Q: What does PBEsol give for MnPd5As [P4/mmm] (spins parallel)?
A: The density of states within about 0.4 eV of the Fermi level is 0.339 states/eV per atom, the spin polarisation near the Fermi level is 37.48 % and the largest spin moment on one atom is 3.920 μB.

Q: What does PBEsol give for tetragonal MgZr<sub>2</sub>Pt<sub>9</sub> [P4/mmm] (biaxially strained by +2% in the (110) plane)?
A: The density of states within about 0.4 eV of the Fermi level is 0.545 states/eV per atom, the energy relative to the unstrained cell is 15.87 meV/atom and the mean in-plane stress, positive in tension is 7.927 GPa.